Simulation summary

1. Cl impurity in the Σ17 (410)/[001] symmetrical tilt grain boundary of fcc Cu, A = 0.79 nm² per solute: DFT (PBEsol) (remark: the same calculation in r2SCAN missed its lab check) segregation energy from a substitutional site in bulk Cu (negative if bound) (most stable site) -1.13 eV
2. F segregant at the Ta-terminated Cu(111)/WC-type TaN(0001) coincidence interface, A = 0.66 nm² per solute, coincidence lattice of 4:3 surface meshes, azimuthal rotation 30°, TaN strained by -0.6% and -0.6%: r2SCAN meta-GGA (remark: not checked against measurements; an idealized interface, with no sites tried inside the TaN; the two sides sheared, so it depends on the coverage) segregation energy from a substitutional site in bulk Cu (negative if bound) (most stable site) -0.78 eV